Computed values

the reaction CF2Br(g) → CFBr(g) + F(g) was studied in B2GP-PLYP-D3(BJ)//ωB97X-D3(BJ) (remark: not checked against measurements), where its BDE(0 K) equals 4.05 eV.
Within r²SCAN, F at the Σ9 (114)[1-10] symmetric tilt grain boundary in fcc Rh (one solute atom per 1.23 nm²) (remark: not checked against measurements; the host has moments that may be an artifact; the fracture surfaces are metastable) is found to have a ΔE_seg,FS from substitutional bulk Rh, solute in as-cleaved position, negative if bound of -3.82 eV.
Within r²SCAN, an O atom (bonded to 1 In and 2 Ga; 2.86 Å from the defect) at an O vacancy holding one H (charge -1; as H on metal; the missing O was bonded to 1 Ga and 2 Zn; nearest metals Ga at 1.8 Å, Zn at 2.1 Å, Zn at 2.6 Å, In at 2.9 Å and Ga at 3.1 Å) in low-density a-InGaZnO4 (ρ = 5.53 g/cm³) (remark: such values missed their lab check; a learned potential made the glass; the structure isn't a minimum in HSE06; it may ionize in a larger cell; metals trap two of the electrons, and in HSE06 such forms are almost never as stable as charge +1; includes a lasting rearrangement of the glass) is found to have a ¹⁷O C_Q of 5.26 MHz and a quadrupolar asymmetry of 0.27.
orthorhombic TiNi2Cu in Pmmn, No. 59 (upper face (100), I along [001], single grain, diffuse surfaces (p = 0), lattice parameters with a less than b) was studied in r2SCAN + a Boltzmann size-effect model (remark: not checked against measurements; its bulk resistivity comes from a calculation that missed its lab check), where its 295 K resistivity of a square nanowire, 5 nm × 5 nm cross-section equals 86.3 μΩ·cm, its 295 K resistivity of a square nanowire, 10 nm × 10 nm cross-section equals 56.5 μΩ·cm and its 295 K resistivity of a square nanowire, 20 nm × 20 nm cross-section equals 41.6 μΩ·cm.
An O atom (neighbours In at 2.08 Å (which has 5 O), In at 2.11 Å (5 O), In at 2.24 Å (6 O), In at 2.29 Å (7 O); 2.52 Å from the defect) at interstitial H (charge -1; as H on metal; nearest metals In at 1.9 Å, In at 2.0 Å, In at 2.8 Å, In at 2.8 Å and In at 3.3 Å) in a-In2O3 was studied in LAK ΔSCF on r2SCAN geometries (remark: not checked against measurements; a learned potential made the glass; usually not the lowest form at this charge; without the cell's charged background, about 0.2 eV higher per unit of positive charge), where its EB(O 1s) − ⟨EB(O 1s, defect-free film)⟩ equals -0.50 eV.
Within HSE06-D3//r2SCAN+rVV10, SiH2 adsorbed on Si(111)-(1×1)-H with monolayer H termination of the top Si atoms (coverage 0.87 per nm², reacted: SiH3 (with H from the surface, on Si)) (remark: not checked against measurements) is found to have an E_ads for reactive adsorption from the gas phase (negative if exothermic) of -3.06 eV.
An In atom (bonded to 5 O at 2.05 to 2.17 Å) in a-In–Ga–Zn–O with cation ratio In:Ga:Zn = 2:1:1 (sample 1, generated by quenching, no defect introduced) was studied in r2SCAN with semicore states (remark: such values missed their lab check, which had only other elements; a learned potential made the glass), where its ¹¹⁵In quadrupole coupling C_Q (eQV_zz/h) equals 273 MHz.
The reaction [C5H4N]* + Mo(NtBu)2(NMe2)2 → NMe2* + [C5H4N]Mo(NtBu)2(NMe2)* (Mo(NtBu)2(NMe2)2 = bis(tert-butylimido)bis(dimethylamido)molybdenum) at a full inhibitor layer of pyridine (bound by pyridine → C5H4N* + ½ H2; 4.7 per nm²), less one molecule per cell, on W(110) (clean surface) (surface cell area 1.48 nm², p = 10 Pa) was studied in transition-state theory on r2SCAN+rVV10 (remark: not checked against measurements; with estimated vibrations), where its activation energy of the reaction from the adsorbed state, from the local Arrhenius slope at 250 °C equals 2.47 eV, its log10 of the first-order pre-exponential factor for reaction of the adsorbed species in s⁻¹ at 250 °C equals 9.3, its common logarithm of the forward reaction rate coefficient (per second, from the adsorbed state) at 250 °C equals -14.5, its common logarithm of the rate coefficient for the reverse process (per second) at 250 °C equals 3.6 and its lg(rf / s⁻¹) per site, reverse reaction excluded, T = 250 °C equals -19.4.
A C atom (bonded to 3 C) of gaseous 1-ethylcyclopentadiene (EtCpH) (isolated molecule) was studied in HSE06 ΔSCF on r2SCAN+rVV10 geometries, where its binding energy Eb of the carbon 1s level with respect to the vacuum level on a scale anchored to one measured peak equals 289.99 eV and its shift in C 1s core ionisation energy relative to carbon attached to 4 H in CH4 gas equals -0.85 eV.
tetragonal ZrH2 (r²SCAN geometry) was studied in LAK, where its ⟨vF⟩ equals 5.61 ×10⁵ m/s.
orthorhombic MgNiGe in Pnma, No. 62 (r2SCAN cell and atomic positions, with c > a > b) was studied in r²SCAN, where its ρλ along the a axis at constant λ equals 21.4 ×10⁻¹⁶ Ω m², its ρλ along the b axis at constant λ equals 9.89 ×10⁻¹⁶ Ω m², its c-axis ρ₀λ figure of merit in the constant-mean-free-path approximation equals 15.1 ×10⁻¹⁶ Ω m² and its resistivity-mean free path product ρλ in the constant-λ approximation (from the orientationally averaged conductivity) equals 14.0 ×10⁻¹⁶ Ω m².
The removal of one surface atom as MoO3(g) on 1L-MoS2 after S → O exchange of 11.5 S per nm² (simulation cell with a 1.40 nm² cross-section parallel to the surface) was studied in HSE06//r2SCAN+rVV10 (remark: not checked against measurements; an upper bound), where its removal energy of the most easily removed site found, with surface species providing any ligands equals 9.13 eV.
Within r2SCAN + Boltzmann transport, tetragonal CaNi2P2 in I4/mmm, No. 139 (remark: this method missed its lab check) is found to have an a-axis phonon-limited resistivity at 295 K of 17.9 μΩ·cm, an electron-phonon resistivity at 295 K along [001] of 9.34 μΩ·cm and an orientationally averaged phonon-limited resistivity at 295 K of 13.7 μΩ·cm.
Within r2SCAN ΔSCF on r2SCAN+rVV10 geometries, a surface O atom (bonded to 2 H and Al; donating an H bond to Br; 0.1 Å below the adsorbate-free surface's top heavy atom) beside reacted HBr (split into Br (with no bond to the surface) and H (on O)) on amorphous Al2O3 with 7.2 OH per nm² (coverage 0.90 per nm²) (remark: its lab check passed, but had no case like this; one small patch, and a learned potential made the glass; the surface is metastable, as it has a lower form; other products may be lower) is found to have an O 1s core-electron binding energy (CEBE) from the adsorbate-free substrate's vacuum level on a scale anchored to one measured line of 539.46 eV, an O 1s binding energy shift relative to the substrate peak of 3.43 eV, an initial-state contribution to the substrate-referenced oxygen 1s binding-energy shift of 2.28 eV and an O 1s XPS shift due to final-state effects, measured from the substrate's own peak of 1.15 eV.
Within PBEsol on HSE06 geometries, the V_{As}–V_{Ga} center in GaAs (charge +1, spin 1/2, about Cs symmetry, nucleus: As with 4 Ga at 2.45 to 2.47 Å, 4.06 Å from the atom with the most spin) (remark: sensitive to the k-mesh) is found to have a net spin within the atom's Voronoi cell of 0.040 electrons.
Within ωB97M-V//r2SCAN+rVV10, tris(dimethylamino)(methyl)silane adsorbed on amorphous HfO2 with 6.7 OH/nm² (cell footprint 1.19 nm²) (remark: not checked against measurements; one patch of a glass that a learned potential made) is found to have a molecular adsorption energy (negative if bound) of -1.24 eV.
an adsorbate layer of SiF on Mo3Si(110) with Si termination (1.35 nm² of surface per periodic cell) was studied in rev-vdW-DF2 (remark: at best metastable in rev-vdW-DF2; a forced packing, past saturation), where its work function at a coverage of 14.0 per nm² equals 6.48 eV and its mean Bader charge per adsorbate at 14.0 per nm² equals -0.03 e.
Within r²SCAN, an O atom (bonded to 2 Ga and 1 Zn; 3.85 Å from the defect) at an O vacancy holding two H (charge +2; as one H on metal and a hydroxyl; the missing O was bonded to 2 Ga and 1 Zn; nearest metals Ga at 1.7 Å, Ga at 2.1 Å, Zn at 2.2 Å, Zn at 3.3 Å and Zn at 3.5 Å) in amorphous ternary oxide containing gallium and zinc in a mole ratio of 1 to 1 (remark: such values missed their lab check; a learned potential made the glass) is found to have a ¹⁷O C_Q of 5.01 MHz and a quadrupolar asymmetry of 0.35.
a two-atom system of uncharged Mn and Ni in free space (lowest electronic state found, relative to the separated-atom limit) was studied in scalar-relativistic r2SCAN (remark: not checked against measurements), where its interatomic potential energy U(r) at r = 0.25 Å equals 7579.2 eV, its interatomic potential energy U(r) at r = 0.3 Å equals 4885.8 eV, its interatomic potential energy U(r) at r = 0.35 Å equals 3325.4 eV, its interatomic potential energy U(r) at r = 0.4 Å equals 2360.1 eV, its interatomic potential energy U(r) at r = 0.45 Å equals 1634.2 eV and its interatomic potential energy U(r) at r = 0.5 Å equals 1137.5 eV.
the breaking of the Si-N bond in a cluster model of SiCN, Si(NH2)3-NHCH3, on reaction with HF in the aqueous phase (with 3 extra explicit water molecules and 1 M etchant, via an associative route) was studied in r2SCAN-D4/SMD//B3LYP-D4 (remark: this method missed its lab check; ωB97M-V's Si-N barriers are far below those from measured etch rates), where its activation free energy at 25 °C (largest rise from the reactants or any earlier minimum) equals 24.8 kJ/mol and its log10 of the per-bond transition state theory rate in s⁻¹ at 25 °C in 1 M etchant equals 8.4.
Within scalar-relativistic ωB97M-V, a two-atom system of uncharged H and Si in free space (lowest electronic state found, relative to the separated-atom limit) (remark: not checked against measurements) is found to have an interatomic potential energy U(r) at r = 0.05 Å of 2939.3 eV, an interatomic potential energy U(r) at r = 0.07 Å of 1894.7 eV, an interatomic potential energy U(r) at r = 0.1 Å of 1145.4 eV, an interatomic potential energy U(r) at r = 0.125 Å of 811.9 eV, an interatomic potential energy U(r) at r = 0.15 Å of 600.2 eV and an interatomic potential energy U(r) at r = 0.2 Å of 358.2 eV.
w-Al0.75Sc0.25N:Y with Y at 16.7% of cation sites (σ = 0, monodomain, single SQS configuration, Al28Sc12Y8N48) was studied in PBEsol (remark: not checked against measurements), where its piezoelectric constant e33 equals 2.73 C/m², its piezoelectric constant e31 equals -0.79 C/m², its piezoelectric constant e15 equals -0.30 C/m² and its effective piezoelectric stress coefficient e31,f of a clamped film equals -2.81 C/m².
SiH3(NMe2) adsorbed on hydroxylated wurtzite ZnO(10-10), with 3.0 terminal OH, 3.0 bridging OH and 3.0 H2O per nm² (coverage 0.75 per nm², reacted: SiC2H10N (with H from the surface, on O)) was studied in HSE06-D3//r2SCAN+rVV10 (remark: not checked against measurements; other products may be lower), where its E_ads for reactive adsorption from the gas phase (negative if exothermic) equals -0.78 eV.
an unsupported 6-cation-layer slab model of the brookite TiO2 (001) surface (indexed with a = 9.2 Å, b = 5.4 Å, c = 5.1 Å, clean slab biaxially strained by +2%) was studied in r2SCAN+rVV10 (remark: not checked against measurements), where its distance between cation planes 1 and 2, counting inward from the surface (average of top and bottom faces) equals 2.783 Å, its distance between cation planes 2 and 3, counting inward from the surface (average of top and bottom faces) equals 2.499 Å and its distance between cation planes 3 and 4, counting inward from the surface (average of top and bottom faces) equals 2.494 Å.